Calculated properties

## MgZnO2 (magnesium zinc oxide) (No. 26), Mo interstitial, ordered alloy, chemical potentials referenced to the elemental phases
r2SCAN with HSE06 band edges results
remark: a lower state may be missing; an unsure finite-size correction; not checked against measurements
formation energy with the Fermi level at midgap: 3.65 eV
most stable charge state with the Fermi level at midgap: 2 e

## a-GaZnO (Ga:Zn = 1:5), Zn atom (with a share of the trapped electrons; neighbours O at 1.96, 1.99 and 2.08 Å; nearest metal Zn at 2.48 Å; 1.87 Å from the defect) at an O vacancy (charge 0; the missing O was bonded to 4 Zn; nearest metals Zn at 1.5 Å, Zn at 1.5 Å, Zn at 1.9 Å, Zn at 2.4 Å and Zn at 3.4 Å)
r2SCAN results
remark: such values missed their lab check; a learned potential made the glass
C_Q(⁶⁷Zn): 18.0 MHz
asymmetry parameter of the nuclear quadrupole interaction: 0.30

## cubic Sc2O3 (No. 206), Si at the O position
r2SCAN results
Bader charge of the Si atom in charge state +6: 3.31 e
Bader charge of the Si atom in charge state +4: 1.88 e
Bader charge of the Si atom in charge state +3: 1.84 e
Bader charge of the Si atom in charge state 0: -0.58 e
Bader charge of the Si atom in charge state -1: -0.92 e
Bader charge of the Si atom in charge state -2: -1.55 e

## clean InP(110) slab, reaction Zn(C2H5)2(g) → ZnC2H5* + C2H5* (dissociative adsorption; ZnC2H5 goes to the P atom and C2H5 to the In atom) at two bonded surface atoms (bare In and bare P), periodic cell with a 1.47 nm² cross section
RPBE//r2SCAN+rVV10 results
remark: r2SCAN+rVV10 missed its lab check on barriers; a lower path may exist
energy barrier relative to the adsorbed reactants: 0.04 eV
ΔE‡ relative to separated reactants: 0.36 eV
reverse barrier: 0.75 eV
overall barrier E_b (biggest climb from any state to a downstream state in the energy diagram): 0.36 eV

## hydroxylated HfO2(001) of the monoclinic phase, with 7.6 bridging OH groups per nm², reaction O-H* + O-Zr(NMe2)3* → (O)2Zr(NMe2)2* + HNMe2 (later ligand exchange; following O-H* + Zr(NMe2)4 → O-Zr(NMe2)3* + HNMe2; the grafted Zr is bonded to two O and one OH of the surface), periodic cell with a 1.06 nm² cross section
HSE06-D3(BJ)//r2SCAN+rVV10 results
calculated thin-slab band gap including surface states before the reaction: 4.02 eV
E_HOMO (slab, vs. vacuum, before reaction): -5.47 eV
E_LUMO − E_vac of the slab before reaction: -1.45 eV
calculated E_LUMO − E_HOMO of the thin slab in the TS configuration (surface states counted): 4.20 eV
calculated thin-slab band gap including surface states after the reaction and removal of any gaseous product: 4.54 eV
highest occupied orbital energy E_HOMO of the reacted slab (vacuum level at zero, any gaseous product desorbed): -5.73 eV

## amorphous-phase Ga2O3, Ga atom (bonded to 4 O; 3.84 Å from the defect) at an O vacancy holding one H (charge -1; as H on metal; the missing O was bonded to 3 Ga; nearest metals Ga at 1.7 Å, Ga at 1.9 Å, Ga at 2.1 Å, Ga at 3.1 Å and Ga at 3.3 Å)
HSE06 on r2SCAN geometries results
remark: such values missed their lab check; a learned potential made the glass; metals trap two of the electrons; includes a lasting rearrangement of the glass
C_Q(⁷¹Ga): 23.5 MHz

## bare Al(111), ordered monolayer of the thiol C2H6S (R-SH → RS* + ½ H2, R = ethyl), 4.84 molecules per nm², 1 per cell
BEEF-vdW on rev-vdW-DF2 geometries results
remark: this kind of calculation missed its lab check; such changes were mostly too negative; a thicker slab binds a little more weakly
work function difference (coated minus uncoated): -0.86 eV

## bare Ta(110) surface, C atom (bonded to H and 2 C, and to Ta of the surface; one of 2 alike) of intact adsorbed HfCp(NMe2)3, 0.81 nm⁻² coverage
r2SCAN on r2SCAN+rVV10 geometries results
remark: partly dissociated, with a bond stretched by over 18%
C Bader charge (ground state): -0.32 e
Bader charge of C with the core hole (hole charge included): -1.24 e
extra electrons in the adsorbate's Bader volumes with the core hole relative to the ground state (overestimate of charge transfer): 0.84
range of initial-state C 1s core-level shifts among like atoms (max − min): 0.12 eV

## Nb2N (P-31m), Sb on Nb's site
RPBE on r2SCAN geometries results
remark: not checked against measurements
defect formation energy of dissolved Sb, chemical potentials fixed by bulk Sb and bulk Nb: 3.68 eV

## GeTe (R3m), polar rhombohedral structure, in compression along [10-10], other stresses relaxed
PBEsol results
remark: not checked against measurements; the functionals may not fail in the same way; in r2SCAN an instability sets in before the peak
ideal compressive strength (first maximum of the true stress): 8.05 GPa
compressive strain (L_0 − L)/L_0 at the stress peak: 22 %

## zinc-blende SiC, Ga at the C position, 1 × 10^20 defects per cm^3, each with charge +1 and 2 unpaired electrons, no phonon scattering by free carriers
HSE06 (partly with r2SCAN force constants) + T-matrix and Boltzmann transport results
remark: the same calculation in r2SCAN missed its lab check on dopants that give free carriers; the defect's scattering is probably a little low; leaves out scattering by the defect's spin or reorientation; may not be converged in the phonon mesh; rough, as its electronic state depends on the k-points
phononic thermal conductivity k_ph at 200 K: 229 W/mK
phononic thermal conductivity k_ph at 400 K: 142 W/mK
phononic thermal conductivity k_ph at 600 K: 106 W/mK

## the aqueous cleavage of the Ge-O bond of Ge(OGeH3)2(OH)-OGeH3 (a cluster model of GeO2) by HF2⁻, 3 further explicit waters, etchant at 1 mol/L, associative path
r2SCAN-D4/SMD//B3LYP-D4 results
remark: this method missed its lab check
free energy of the pre-reaction complex with respect to the isolated reactants at 25 °C: 9.6 kJ/mol
free energy of the Ge–F bond-forming transition state TS1 relative to the isolated reactants at 25 °C: 32.6 kJ/mol
relative Gibbs energy of intermediate 1 (adduct, 25 °C, separated reactants = 0): 4.8 kJ/mol
ΔG(IM2) relative to isolated reactants (adduct, T = 25 °C): 5.8 kJ/mol
ΔG(separated reactants → product complex) at 25 °C: -10.9 kJ/mol

## Ti substituting for Al at the coincidence interface of NiAl(110) with Ru(0001), one solute atom per 0.93 nm², matched at 8:15 surface cells, rotated by 30°, Ru strained by -0.2% and -2.2%
RPBE results
remark: not checked against measurements; an idealized interface, with no sites tried inside the Ru
energy change on moving the solute from a substitutional site in bulk NiAl to the most stable segregation site: -0.31 eV

## RuCl2(CO)3 adsorbed on Ru(0001) with an B precoverage of 23.6 nm⁻², simulation cell of 1.02 nm² in the surface plane
r2SCAN+rVV10//rev-vdW-DF2 results
remark: the same calculation in rev-vdW-DF2 missed its lab check on clean surfaces; the surface itself rearranges; an adsorbed state may be short-lived; it may split as it lands; the layer has a lower arrangement that the search missed; the search may have missed a lower arrangement of the layer
adsorption energy penalty vs. the clean surface (positive = weaker binding): 2.65 eV

## single Sc-for-Pt substitution 4.0 Å under the terminating Si plane of PtSi(011), cell edges b₀ < a₀ < c₀
RPBE on rescaled rev-vdW-DF2 geometries results
remark: the same calculation in rev-vdW-DF2 missed its lab check on pure metals
energy to replace one platinum atom with scandium using the elemental solids as reservoirs: 0.50 eV

## wurtzite GaN, Ag at the Ga position, charge +1, spin 3/2, about C3v symmetry, nucleus: N with 4 Ga at 1.93 to 1.96 Å, 4.93 Å from the atom with the most spin, mean of 6 alike
HSE06 results
¹⁴N HFC principal value A_ii (lowest in magnitude): 0.26 MHz
intermediate-magnitude principal value of the ¹⁴N hyperfine tensor: 0.27 MHz
A(¹⁴N) principal value (largest in magnitude): 2.24 MHz
core polarisation term of the ¹⁴N isotropic HFCC: -0.63 MHz

## a-GaZnO (Ga:Zn = 1:2), Zn atom (bonded to 4 O; 3.46 Å from the defect) at an O vacancy (charge +2; the missing O was bonded to 1 Ga and 2 Zn; nearest metals Zn at 2.4 Å, Ga at 2.4 Å, Zn at 3.0 Å, Zn at 3.2 Å and Zn at 3.5 Å)
r2SCAN results
remark: not checked against measurements; a learned potential made the glass; without the cell's charged background, about 0.2 eV higher per unit of positive charge; with the core hole its sign may differ
Zn 1s BE shift (initial state only) vs. mean Zn BE of the defect-free film: 0.06 eV
initial-state chemical shift of the Zn 1s XPS binding energy from the same atom's defect-free value: 0.21 eV

## aqueous cleavage of the Hf-O bond of Hf(OH)3-OTi(OH)3 (a cluster model of doped or mixed HfO2) by acid hydrolysis with H3O⁺, with 3 extra water molecules treated explicitly, 1 mol L⁻¹ etchant, via hydrolysis
r2SCAN-D4/SMD//B3LYP-D4 results
remark: this method missed its lab check; includes the metal's uptake of water; the metal may hold too few waters; forms with a further bridge, which can be much lower, were left out
Gibbs energy of the activated complex for hafnium–oxygen bond rupture minus that of the isolated reactants at 25 °C: -7.7 kJ/mol

## gaseous Se(NH2)(OtBu), name: amido(tert-butoxo)selenium
B2GP-PLYP-D3(BJ)//ωB97X-D3(BJ) results
remark: not checked against measurements
vertical IE: 8.39 eV
AIE: 7.75 eV
adiabatic electron affinity E_ea: 0.23 eV
VDE (anion): 2.35 eV

## Ni-Al compound Ni2Al3 (No. 164), Mo at the Ni position
optB86b-vdW on r2SCAN geometries results
remark: not checked against measurements
defect formation energy of dissolved Mo, chemical potentials fixed by bulk Mo and bulk Ni: 3.13 eV

## gas-phase formation of InH3 and HF from InH2F and H2 by protonolysis
PBE0-D3(BJ)//ωB97X-D3(BJ) results
remark: the same calculation in ωB97M-V missed its lab check on activation energies
enthalpy barrier at 298 K with respect to the free reactants on the singlet potential energy surface: 66.1 kJ/mol

## InAlP2 (indium aluminum phosphide) (No. 115), Bi at the Al position
r2SCAN with HSE06 band edges results
remark: such peaks were too low in GaN
luminescence band maximum for radiative capture of an electron by the defect with charge +1: 1.16 eV

## polar orthorhombic (Pca21) ZrO2 with Eu on 6.25% of the cation sites and compensating vacancies on 1.56% of the O sites, stress-free, one quasi-random Zr30Eu2O63 cell, uniform polarization reversal with the polar and spacer layers swapping roles
r2SCAN+rVV10 results
mean anion–cation relative displacement: 0.521 Å
effective anion charge averaged over the switching path: -1.99 e

## a bilayer of PtSSe (Se-Pt-S from the bottom) on SnS2 with its upper layer shifted 7/12 of the cell's long diagonal from AbC CbA stacking, sites lettered from the bottom, anions in capitals, strained to a common lattice, AbC AcB is at 1/3
r2SCAN+rVV10 results
remark: not checked against measurements
total energy relative to the AbC AcB stacking: 17.84 meV per unit cell
spacing of the atomic planes bounding the van der Waals gap: 3.213 Å
electrostatic potential difference (vacuum above minus vacuum below): -828.6 mV

## Hf (No. 194), vacancy-mediated migration of Sb, substitutional on the Hf site, paired with V_Hf
PBEsol on r2SCAN geometries results
remark: the same calculation in r2SCAN missed its lab check on differences between solutes
E_a for diffusion, equilibrium c_v: 3.07 eV
Q at fixed vacancy concentration: 0.72 eV

## InSb (space group F-43m) doped with 4.5×10²⁰ cm⁻³ Hg occupying 3.12% of the In sublattice, non-SOC calculation, ordered array of charge-neutral dopants, undoped r2SCAN+rVV10 cell parameters
TASK on r2SCAN geometries results
remark: not checked against measurements
hole Fermi energy (E_v − E_F) with the acceptors replaced by host atoms and their holes compensated by jellium: 0.210 eV

## clean (10-10) facet of wurtzite-structure ZnO, ligand transfer O* + GeF4 → O-GeF3* + F*, which hands F to a top Zn atom (originally bonded to 3 O), lateral cell area of 1.34 nm²
rev-vdW-DF2//r2SCAN+rVV10 results
remark: not checked against measurements
adsorption energy before reaction (negative if bound): -2.13 eV
reaction energy with the separated reactants as the zero of energy: -1.85 eV

## fluorine-terminated rutile SnO2(110) at 9.3 F nm⁻², ligand transfer F* + Sn(acac)2 → acac* + SnF(acac), which hands acac to a top Sn atom (originally bonded to 5 O and 1 F), lateral cell area of 1.29 nm²
RPBE//r2SCAN+rVV10 results
remark: r2SCAN+rVV10 missed its lab check on barriers; a higher saddle may lie on the way; a lower path may exist; a structure isn't fully relaxed; crowded by its periodic images; its electronic state is in doubt; sensitive to the slab's thickness; the saddle may be that of another motion
activation barrier relative to the adsorbed state: 4.36 eV
energy of the transition state relative to the isolated reactants: 1.94 eV
reverse activation energy from the adsorbed products: 0.61 eV

## Si(111), with one OH on each top Si atom, etch step (*Si)3Si(OH) + H2O(g) → (*Si)2Si(OH)2 + *SiH (H2O breaking the Si-Si back bond), 1.15 nm² cell
r2SCAN+rVV10 results
Si-O distance at the transition state (a bond that the reaction forms): 1.79 Å
Si-H distance at the transition state (a bond that the reaction forms): 1.83 Å
scissile O–H bond length in the transition structure: 1.15 Å
scissile Si–Si bond length in the transition-state geometry: 3.27 Å
lower bound on the imaginary frequency of the transition state: 636 cm^-1

## near-interface Ga dangling bond with three As back-bonds at Al2O3/In0.5Ga0.5As(110), 0.8 Å into the In0.5Ga0.5As from interface 2, the lower (110) face of In0.5Ga0.5As against Al2O3, total charge 0, reaction: Ga• + HF → Ga-F + H
HSE06 results
remark: one path at one site in one model; not checked against measurements
reaction energy referenced to isolated reactants, with the products fully separated: 0.69 eV

## solution equilibrium [Co(C2H8N2)(H2O)4]^3+ + C2H8N2 <=> [Co(C2H8N2)2(H2O)2]^3+ + 2 H2O with water as the solvent, ligand, in any protonation state: ethylenediamine
r2SCAN-D4/SMD//B3LYP-D4 with 12 explicit outer waters results
remark: the same calculation in ωB97M-V/SMD missed its lab check; the method's mean absolute error on like measurements is 2.9 log units; a structure keeps a stray imaginary mode
log stability constant (log₁₀ K) at 25 °C: 18.2

## pristine surface of amorphous Al2O3, surface Al atom (bonded to 4 O; 2.4 Å below the adsorbate-free surface's top heavy atom) beside reacted ZrCl4 (split into Cl3Zr (on Al and O) and Cl (on Al)), 0.90 nm⁻² coverage
HSE06 ΔSCF on r2SCAN+rVV10 geometries results
remark: its lab check passed, but had no case like this; one small patch, and a learned potential made the glass; its calibration, in a metal, may not carry over; other products may be lower
Al 2p3/2 core ionization energy (relative to the vacuum level of the surface with no adsorbate, calibrated using one experimental peak): 80.41 eV